Computed values

formula & case & theory & remark & result \\
\hline
interstitial H in amorphous InGaZnO4 (cooled at 3 K/ps) & 168-atom sample no. 1, Fermi level at the conduction band minimum, against ½H2 & DD-PBE0 & a learned potential made the glass; not checked against measurements & formation energy E^f[X^q] of the lowest-energy site, q = +1 -0.69 eV; energy of formation at the most favourable site (charge -1, only the hydride included at -1) 0.51 eV \\
gaseous CH2Br & name: bromomethyl radical & binary-encounter-Bethe (BEB) theory on Hartree-Fock orbitals with an ωB97M-V threshold & not checked against measurements & total EI cross section (10 eV) 0.137 Å²; total EI cross section (12 eV) 0.461 Å²; total EI cross section (15 eV) 1.35 Å²; total EI cross section (20 eV) 2.93 Å²; total EI cross section (30 eV) 4.99 Å²; total EI cross section (50 eV) 6.53 Å² \\
gas-phase dissociation SiF4(py)⁺ (in loosely held pieces) → SiF3(py) + F⁺ & py: pyridine & ωB97M-V//ωB97X-D3(BJ) & not checked against measurements & ΔE of dissociation at 0 K 13.71 eV \\
an antiparallel bilayer of MoS2 in AbA CbC stacking & sites lettered from the bottom, anions in capitals & optB86b-vdW & not checked against measurements; sensitive to the choice of valence shells & stacking energy relative to AbA BaB 15.57 meV per unit cell; vdW gap d_vdW (atomic plane to atomic plane) 3.114 Å \\